Calculated properties

| Compound | Symmetry | System | Theory | Remark | Result |
|---|---|---|---|---|---|
| Zr₂Ti₂Cr₃N₇ | R3m, No. 160 | S on the N site (site 4 of 7), 14.3% S | GGA-PBEsol | - | unit-cell parameter a 3.076 Å; lattice parameter c 53.03 Å; mean dopant-site bond length (CN = 6) 2.501 Å; ΔV_atom/V_atom 7.339 % |
| Ba2IrNiO6 | Fm-3m | Cu substituting for Ni, 1 in 4 | r²SCAN | - | unit-cell parameter a 8.055 Å; mean dopant-site bond length (CN = 6) 2.071 Å; ΔV_atom/V_atom 0.311 % |
| A15 Mo3Sn | Pm-3n | Pb substituting for Sn, 1 in 8 | r²SCAN | - | unit-cell parameter a 5.101 Å; mean dopant-site bond length (CN = 12) 2.876 Å; ΔV_atom/V_atom 0.430 % |
| InGa₅As₃Sb₃ | Pm, No. 6 | Cd on the Ga site (site 5 of 5), 1 in 10 | r²SCAN | - | unit-cell parameter a 7.325 Å; unit-cell edge length b 4.236 Å; lattice parameter c 10.48 Å; mean dopant-site bond length (CN = 4) 2.673 Å; ΔV_atom/V_atom 1.126 % |
| HfMnO₄ | P2/c, No. 13 | N on the O site (next to 2 Hf and 1 Mn), 1 in 16 | r²SCAN | not the ground state | unit-cell parameter a 4.737 Å; unit-cell edge length b 5.237 Å; lattice parameter c 5.021 Å; mean dopant-site bond length (CN = 3) 2.070 Å; ΔV_atom/V_atom 0.893 % |
| Ru₂Co₇Cu₇ | P3m1, No. 156 | Fe on the Co site (site 6 of 7), 4.76% Fe | r²SCAN | - | unit-cell parameter a 2.548 Å; lattice parameter c 33.13 Å; mean dopant-site bond length (CN = 12) 2.555 Å; ΔV_atom/V_atom 0.315 % |
| Sn₃Si₅C₆Ge₂ | R3m, No. 160 | N on the C site (site 3 of 6), 5.56% N | r²SCAN+rVV10 | - | unit-cell parameter a 3.277 Å; lattice parameter c 77.25 Å; mean dopant-site bond length (CN = 4) 2.140 Å; ΔV_atom/V_atom 0.148 % |
| ZrMoSe₃Te | P3m1, No. 156 | P on the Se site (site 3 of 3), 1 in 12 | r²SCAN+rVV10 | - | unit-cell parameter a 3.507 Å; lattice parameter c 13.46 Å; mean dopant-site bond length (CN = 3) 2.488 Å; ΔV_atom/V_atom -0.591 % |
| Ba3SbO6 | R-3 | Si substituting for Sb, 1 in 4 | r²SCAN | - | unit-cell parameter a 6.338 Å; lattice parameter c 14.75 Å; mean dopant-site bond length (CN = 6) 1.773 Å; ΔV_atom/V_atom -2.374 % |
| Ag2HgSnS2Se2 | C2 | - | r²SCAN | - | unit-cell parameter a 13.48 Å; unit-cell edge length b 5.870 Å; lattice parameter c 5.903 Å |
| TiSn₄S₂Se₈ | P3m1, No. 156 | - | r²SCAN+D3(BJ) | - | unit-cell parameter a 3.743 Å; lattice parameter c 30.67 Å |
| Sr₂Pt₃NiAl₄ | C222, No. 21 | Hf on the Sr site, 1 in 6 | r²SCAN | - | unit-cell parameter a 6.057 Å; unit-cell edge length b 6.120 Å; lattice parameter c 10.14 Å; mean dopant-site bond length (CN = 17) 3.253 Å; ΔV_atom/V_atom -2.692 % |